Computed values

Mo$_{2}$W$_{5}$ in R$\bar{3}$m, on the lattice of Ta2W5 | DFT (r2SCAN) | minimum optical phonon frequency ω$_{min}$ at the Γ point (imaginary modes negative): 138.0 cm-1
MoPt$_{2}$ in I4/mmm | rev-vdW-DF2 | minimum optical phonon frequency ω$_{min}$ at the Γ point (imaginary modes negative): 92.26 cm-1